Calculated properties

We ran HSE on C on B's site next to O on N's site in BN (F-43m) (charge -1, spin 1/2, about Cs symmetry, nucleus: B with 4 N at 1.55 to 1.61 Å, 2.6 Å from the atom with the most spin, mean of 2 alike) (remark: in a test radical the isotropic part was over 25% off the all-electron value) and found that its ¹¹B isotropic HFCC is 19.6 MHz and its A_dip(¹¹B) (A∥ = A_iso + 2A_dip) is 2.20 MHz.